At the HSE06 level, the Tc_Al defect in α-aluminum(III) oxide (charge +2, spin 1, about C1 symmetry, nucleus: Al with 6 O at 1.84 to 1.96 Å, 3.32 Å from the atom with the most spin) (remark: the isotropic part lacks core polarization) shows a smallest-magnitude principal component of A(²⁷Al) of 5.63 MHz, an intermediate-magnitude principal value of the ²⁷Al hyperfine tensor of 5.82 MHz and a largest-magnitude principal value of the ²⁷Al hyperfine tensor of 8.93 MHz.

At the r²SCAN level, an In atom (bonded to 5 O; 3.65 Å from the defect) at an O vacancy with one H 3.8 Å away (charge -1; as H on metal; the missing O was bonded to 3 In and 1 Zn; the metals nearest to the vacant site are Zn at 1.8 Å, In at 1.8 Å, In at 2.2 Å, Zn at 2.9 Å and In at 3.2 Å) in a-InZnO (In:Zn = 2:1) (remark: such values missed their lab check, which had only other elements; a learned potential made the glass; it may ionize in a larger cell; metals trap two of the electrons, and in HSE06 such forms are almost never as stable as charge +1) shows a quadrupole coupling constant C_Q of ¹¹⁵In of 204 MHz and a ηQ of 0.86.

According to HISS, H interstitial near the amorphous La2O3/amorphous SiO2 interface (2.4 Å into the amorphous SiO2 from interface 1, bonded to 1 O at charge +1, bonded to 1 Si at charge -1, Fermi level at the VBM of amorphous La2O3, against H2 molecules) (remark: one site in one model; not checked against measurements) has an E^f (q = +1) of -1.85 eV and an E^f (q = 0) of 2.30 eV.

According to PBE0-D3(BJ) on r2SCAN+rVV10 geometries, the reaction Ga-O + HBr → Ga-Br + H-O of one molecule with one Ga-O bond in InGaZnO4 in non-crystalline form (at one 2 Å bond picked for a low transition state, with the attacked Ga bonded to 5 O, and the leaving O to 2 Ga and 2 In at angles of 93°, 100° and 121° to the bond) (remark: a learned potential made the glass; the molecule falls apart with no barrier; the attacked bond doesn't fully break) has a theoretical cell bandgap at the Γ point after the reaction of 3.17 eV.